First-principles data

At the r²SCAN level, AuAgMg3 [Pm-3m] shows a mean net atomic charge of Mg from Bader analysis of 1.44 e, a mean net atomic charge of Ag from Bader analysis of -1.72 e and a mean net atomic charge of Au from Bader analysis of -2.59 e.
At the r²SCAN level, SnZn2PtRh4 [P4/mmm] shows a mean atoms-in-molecules (AIM) basin volume for Rh of 15.9 Å3, a mean atoms-in-molecules (AIM) basin volume for Pt of 16.8 Å3, a mean atoms-in-molecules (AIM) basin volume for Zn of 10.8 Å3 and a mean atoms-in-molecules (AIM) basin volume for Sn of 14.5 Å3.
At the r2SCAN shifted to the HSE06 gap level, PaMg2YS6 [R3] shows a refractive index at 589 nm (E ⊥ c) of 2.52 and a refractive index along the c axis at 589 nm of 2.53.
At the r²SCAN level, Ti9InGa2 [P4/mmm] shows an elastic stiffness constant C11 of 156 GPa, an elastic stiffness constant C12 of 80.9 GPa, an elastic stiffness constant C13 of 89.7 GPa, an elastic stiffness constant C33 of 163 GPa, an elastic stiffness constant C44 of 89.8 GPa and an elastic stiffness constant C66 of 92.1 GPa.
According to r²SCAN, Zr5Sb4 [P6_3/mcm] has a Zr–Sb nearest-neighbor distance of 2.89 Å and a Zr–Zr nearest-neighbor distance of 2.97 Å.
According to r²SCAN, InRuMg [Cmcm] has a Ru–In nearest-neighbor distance of 2.71 Å and a Mg–Ru nearest-neighbor distance of 2.73 Å.
At the r²SCAN level, TcBaLi3N3 [R-3] shows an in-plane (ab) electron effective mass of 1.4 m₀ and a c-axis electron effective mass of 1.8 m₀.
According to r2SCAN+rVV10, Mn2BaSb2 [I4/mmm] has an in-plane (ab) electron effective mass of 0.27 m₀ and a c-axis electron effective mass of 0.97 m₀.
According to r²SCAN, VTiCP [P6_3mc] has a Drude plasma frequency of 2.37 eV, an rms Fermi velocity ⟨v_F²⟩^(1/2) of 3.47 ×10⁵ m/s, a resistivity–mean free path product (ρλ) of 31.6 ×10⁻¹⁶ Ω m², a lowest Drude plasma frequency of 2.29 eV, an ω_p,max of 2.53 eV and a ρλ along the most favorable axis of 31.6 ×10⁻¹⁶ Ω m².
According to r2SCAN+rVV10, BaRb2O2 [P-3m1] has a distance to the convex hull of 48 meV/atom, a cohesive energy E_c of 3.68 eV atom⁻¹ and a crystallographic density D_x of 4.67 g/cm3.
At the r2SCAN+rVV10 level, Se2S [P1] shows a formation energy per atom of 0.06 eV atom⁻¹.
According to r²SCAN, CdRa2PoO6 [Fm-3m] has a Po–O nearest-neighbor distance of 2.05 Å, a Cd–O nearest-neighbor distance of 2.27 Å and a Ra–O nearest-neighbor distance of 3.06 Å.
According to r²SCAN, SnGaHf4N2 [P-6m2] has a hafnium 5d occupation number per atom of 2.8, an occupied Hf 5d band centre relative to E_F of -3.35 eV, a gallium 4s occupation number per atom of 1.1, an occupied Ga 4s band centre relative to E_F of -6.56 eV, a gallium 4p occupation number per atom of 2.2 and an occupied Ga 4p band centre relative to E_F of -2.86 eV.
According to r²SCAN, Zr2SrN3 [Immm] has a Fermi-level density of states of 0.36 per eV per atom.
At the r²SCAN level, InAu2Mg8 [C2/m] shows a real part of the relative permittivity at 633 nm of -24 and an ε_2 at 633 nm of 17.
According to r²SCAN, LaGe3 [Cmcm] has a La 5d partial density of states at the Fermi level per eV per La atom of 0.40, a La 4f partial density of states at the Fermi level per eV per La atom of 0.059, a Ge 4s partial density of states at the Fermi level per eV per Ge atom of 0.022 and a Ge 4p partial density of states at the Fermi level per eV per Ge atom of 0.25.
At the r2SCAN+rVV10 level, NiLa2As [Cmcm] shows a Ni–Ni nearest-neighbor distance of 2.40 Å, a La–Ni nearest-neighbor distance of 2.91 Å and a La–As nearest-neighbor distance of 2.99 Å.
According to r²SCAN, SrLuCuSe2S [Cmcm] has a V_zz(Sr) of 1.26 ×10²¹ V/m², an EFG asymmetry parameter η at the Sr site of 0.58, a magnitude of the Sr quadrupole coupling constant of 9.27 MHz, a highest pure quadrupole resonance frequency of strontium of 1.50 MHz, a V_zz(Lu) of 1.48 ×10²¹ V/m² and an EFG asymmetry parameter η at the Lu site of 0.72.
At the r²SCAN level, NiZr2Si [P2_1/m] shows a modulus of rigidity of 66.5 GPa, a Young's modulus E of 173 GPa, a Poisson ratio (ν) of 0.30, a crystallographic density D_x of 6.40 g/cm3, a bulk modulus under hydrostatic loading of 143 GPa and a universal anisotropy of 1.2.
According to r²SCAN, cubic perovskite TaSrO3 [Pm-3m] has an elastic stiffness constant C11 of 407 GPa, an elastic stiffness constant C12 of 97.6 GPa and an elastic stiffness constant C44 of 59.6 GPa.
According to r2SCAN+rVV10, Cs4EuBr6 [R-3c] has a ΔE to next VB (same spin) of 0.00 eV.
According to r2SCAN+rVV10, Bi5LaCa2 [I4/mmm] has a Bi–Bi nearest-neighbor distance of 3.44 Å, a Ca–Bi nearest-neighbor distance of 3.44 Å and a La–Bi nearest-neighbor distance of 3.44 Å.
At the r²SCAN level, Co4ScSi2 [P4_2/mnm] shows a spectral width of the indefinite-permittivity range of 0.00 eV and an average imaginary part of the interband relative permittivity (800–2500 nm) of 43.
According to r²SCAN, Ba2RhAg [P21/m] has an elastic stiffness constant C44 of 11.8 GPa, an elastic stiffness constant C55 of 12.2 GPa, an elastic stiffness constant C66 of 14.5 GPa, an elastic stiffness constant C15 of -4.1 GPa, an elastic stiffness constant C25 of 1.0 GPa and an elastic stiffness constant C35 of -2.2 GPa.
At the r²SCAN level, NbTiSb [Pnma] shows a titanium 3d occupation number per atom of 3.0, an occupied Ti 3d band centre relative to E_F of -1.77 eV, a niobium 4d occupation number per atom of 4.5, an occupied Nb 4d band centre relative to E_F of -2.28 eV, an antimony 5s occupation number per atom of 1.4 and an occupied Sb 5s band centre relative to E_F of -10.70 eV.
According to r2SCAN+rVV10, elpasolite GdNaCs2Cl6 has a width of the fully spin-polarized energy window below the VBM of 0.00 eV and a CBM offset between the two spin channels of 0.98 eV.
At the HSE06 level, Np2AgK2Se6 [P-1] shows a computed minimum direct energy gap of 0.57 eV.
According to r2SCAN+rVV10, PdBaSb2 [Cmcm] has an elastic stiffness constant C44 of 26.7 GPa, an elastic stiffness constant C55 of 23.3 GPa and an elastic stiffness constant C66 of 32.3 GPa.
At the r2SCAN+rVV10 level, InZnRbBr4 [P2_1/m] shows a Zn–Br nearest-neighbor distance of 2.38 Å, an In–Br nearest-neighbor distance of 3.24 Å and a Rb–Br nearest-neighbor distance of 3.36 Å.
At the r2SCAN+rVV10 level, Tl3IBr2 [Immm] shows a Tl–Br nearest-neighbor distance of 3.28 Å and a Tl–I nearest-neighbor distance of 3.37 Å.
As measured, SnBaS2 (monoclinic, P21/c) has a band gap of 2.4 eV. At the r2SCAN+rVV10 level, SnBaS2 [Pmn2_1] shows a computed energy gap of 1.05 eV.
At the r²SCAN level, Pt2NiMg4 [R-3m] shows a maximum ρλ over the transport axes of 17.0 ×10⁻¹⁶ Ω m².